Computed values

crystal; symmetry; method; result
tetragonal NbCu₂SmSr₂O₈; I4/mcm, no. 140; r²SCAN+U; "2p orbital population per O atom (occupied states) 5.1; centroid of the occupied O 2p PDOS (E_VBM = 0) -2.78 eV"
orthorhombic Al₂MgY₂; Cmmm, no. 65; r2SCAN; "4d orbital population per Y atom (occupied states) 2.3; occupied Y 4d band center relative to the Fermi level -1.36 eV; 3p orbital population per Al atom (occupied states) 2.4; occupied Al 3p band center relative to the Fermi level -2.25 eV"
monoclinic TlGaSe₂O₈; C2/m, no. 12; r2SCAN; "6s orbital population per Tl atom (occupied states) 2.0; centroid of the occupied Tl 6s PDOS (E_VBM = 0) -1.51 eV; 6p orbital population per Tl atom (occupied states) 0.4; centroid of the occupied Tl 6p PDOS (E_VBM = 0) -2.55 eV; 4s orbital population per Ga atom (occupied states) 0.5; centroid of the occupied Ga 4s PDOS (E_VBM = 0) -7.38 eV"
Cs4AgAuF; P21/m; r2SCAN; "5p orbital population per Cs atom (occupied states) 6.0; occupied Cs 5p band center relative to the Fermi level -10.78 eV; 4d orbital population per Ag atom (occupied states) 10; occupied Ag 4d band center relative to the Fermi level -4.64 eV; 5d orbital population per Au atom (occupied states) 10; occupied Au 5d band center relative to the Fermi level -4.22 eV"
TmCoGa5; P4/mmm; r2SCAN; "5d orbital population per Tm atom (occupied states) 2.6; occupied Tm 5d band center relative to the Fermi level -3.15 eV; 3d orbital population per Co atom (occupied states) 8.0; occupied Co 3d band center relative to the Fermi level -1.86 eV; 4s orbital population per Ga atom (occupied states) 1.0; occupied Ga 4s band center relative to the Fermi level -6.71 eV"
orthorhombic Ni₄Sc₃Ge₂Si₂; Immm, no. 71; r2SCAN; "3d orbital population per Sc atom (occupied states) 1.9; occupied Sc 3d band center relative to the Fermi level -2.30 eV; 3d orbital population per Ni atom (occupied states) 8.9; occupied Ni 3d band center relative to the Fermi level -2.19 eV; 4s orbital population per Ge atom (occupied states) 1.4; occupied Ge 4s band center relative to the Fermi level -9.53 eV"
YCr2Mn10; Cmcm; r2SCAN; "4d orbital population per Y atom (occupied states) 2.4; occupied Y 4d band center relative to the Fermi level -2.02 eV; 3d orbital population per Cr atom (occupied states) 5.1; occupied Cr 3d band center relative to the Fermi level -2.39 eV; 3d orbital population per Mn atom (occupied states) 5.6; occupied Mn 3d band center relative to the Fermi level -3.06 eV"
orthorhombic TiZn₂ON₂; Cmc2₁, no. 36; r2SCAN; "2p orbital population per N atom (occupied states) 4.6; centroid of the occupied N 2p PDOS (E_VBM = 0) -2.50 eV"
La6AsSe2S3; C2/m; r²SCAN+rVV10; "5d orbital population per La atom (occupied states) 2.1; 4f orbital population per La atom (occupied states) 0.2; occupied La 4f band center relative to the Fermi level -2.39 eV; 4s orbital population per As atom (occupied states) 1.4; occupied As 4s band center relative to the Fermi level -10.59 eV; 4p orbital population per As atom (occupied states) 3.7"
trigonal TmK₃Sb₂O₆; P-3m1, no. 164; r2SCAN; "3p orbital population per K atom (occupied states) 6.0; centroid of the occupied K 3p PDOS (E_VBM = 0) -12.37 eV; 5d orbital population per Tm atom (occupied states) 1.3; centroid of the occupied Tm 5d PDOS (E_VBM = 0) -2.71 eV; 5s orbital population per Sb atom (occupied states) 1.3; centroid of the occupied Sb 5s PDOS (E_VBM = 0) -6.40 eV"
tetragonal Pt₄MnSr₂Ge₃; P-4m2, no. 115; r2SCAN; "4p orbital population per Ge atom (occupied states) 3.1; occupied Ge 4p band center relative to the Fermi level -3.69 eV"
monoclinic TaTi₄Bi₇O₂₁; C2, no. 5; r2SCAN; "6s orbital population per Bi atom (occupied states) 1.8; centroid of the occupied Bi 6s PDOS (E_VBM = 0) -8.07 eV; 6p orbital population per Bi atom (occupied states) 1.3; centroid of the occupied Bi 6p PDOS (E_VBM = 0) -3.65 eV; 3d orbital population per Ti atom (occupied states) 2.0; centroid of the occupied Ti 3d PDOS (E_VBM = 0) -3.20 eV"
Ag2In8Ga; C2/m; r2SCAN; "4s orbital population per Ga atom (occupied states) 1.2; occupied Ga 4s band center relative to the Fermi level -6.14 eV; 4p orbital population per Ga atom (occupied states) 2.2; occupied Ga 4p band center relative to the Fermi level -3.63 eV"
tetragonal ordered Hf₀.₅Zr₀.₅NiPdIn; P-4m2, no. 115; r2SCAN; "5d orbital population per Hf atom (occupied states) 3.0; occupied Hf 5d band center relative to the Fermi level -2.84 eV; 4d orbital population per Zr atom (occupied states) 3.0; occupied Zr 4d band center relative to the Fermi level -2.65 eV; 3d orbital population per Ni atom (occupied states) 8.9; occupied Ni 3d band center relative to the Fermi level -1.80 eV"
cubic Zr₆NiCl₁₅; Im-3m, no. 229; r2SCAN; "3d orbital population per Ni atom (occupied states) 8.6; occupied Ni 3d band center relative to the Fermi level -3.62 eV; 4d orbital population per Zr atom (occupied states) 2.5; occupied Zr 4d band center relative to the Fermi level -4.14 eV; 3p orbital population per Cl atom (occupied states) 5.4; occupied Cl 3p band center relative to the Fermi level -5.23 eV"
VWRhPt; Pmmm; r2SCAN; "3d orbital population per V atom (occupied states) 3.9; occupied V 3d band center relative to the Fermi level -1.97 eV; 5d orbital population per W atom (occupied states) 4.9; occupied W 5d band center relative to the Fermi level -2.98 eV; 4d orbital population per Rh atom (occupied states) 8.2; occupied Rh 4d band center relative to the Fermi level -3.35 eV"